Calculated properties

At the r²SCAN level, Ba3Dy4O9 (space group R32) shows a bulk modulus of 113 GPa.